Simulation summary

rev-vdW-DF2//r2SCAN+rVV10 gives MoO2Cl2 adsorbed on a full inhibitor layer of pivalic acid (bound by tBuCOOH + OH* → C5H9O2* + H2O; 2.8 per nm²), less one molecule per cell, on amorphous SiO2 film surface with an areal OH density of 4.1/nm² (in-plane cell area 1.45 nm²) (remark: not checked against measurements; one patch of a glass that a learned potential made; the slab has a lower form) an adsorption energy for molecular (undissociated) adsorption, negative if favorable of -0.46 eV.